r²SCAN+rVV10 gives a (110) superlattice of perovskite SrTiO3 and BaTiO3 (1 and 1 cation planes in turn, stress-free, space group Pm) (remark: not checked against measurements) a mean bond length of Sr of 2.771 Å, a shortest bond of Sr of 2.692 Å, an effective coordination number of Sr of 11.8, a largest displacement of Sr from its ideal site of 0.11 Å, a mean bond length of Ba of 2.806 Å and a shortest bond of Ba of 2.750 Å.
harmonic transition-state theory on rev-vdW-DF2 predicts that AlCl2I(a) → AlCl2(a) + I(a) on the Al-terminated (110) face of Al3Ta (remark: this method missed its lab check on barriers) has a log10 of the forward rate constant in s⁻¹ (200 °C) of 8.3, a log10 of the forward rate constant in s⁻¹ (300 °C) of 9.1, a log10 of the forward rate constant in s⁻¹ (400 °C) of 9.6, a log10 of the backward rate constant in s⁻¹ (300 °C, per site at unit coverages) of 11.3 and a log10 of the reaction probability per collision from the gas (300 °C) of 0.0.